First-principles data

Q: What does r²SCAN+rVV10 give for Li2S(111) (Fm-3m) deposited on Rb2TeCl6(111) (Fm-3m)?
A: The ideal work of separation is 0.327 J/m^2, the shortest film–substrate distance is 2.63 Å and the interface dipole is 0.469 eV.

Task: estimate the r²SCAN+rVV10 result for Cu(111) (Fm-3m) deposited on ZnF2(110) (P42/mnm) (remark: this method failed a lab check: work of separation).
Answer: ideal work of separation 0.765 J/m^2

Task: estimate the r²SCAN+rVV10 result for BaO(100) (Fm-3m) deposited on InVO4(011) (Cmcm).
Answer: ideal work of separation 0.592 J/m^2, shortest film–substrate distance 2.67 Å and interface dipole -1.88 eV

Q: What does r²SCAN+rVV10 give for Fm-3m K2O(110) on P4/nmm BaHBr(001)?
A: The ideal work of separation is 0.341 J/m^2, the shortest film–substrate distance is 2.42 Å and the interface dipole is -1.84 eV.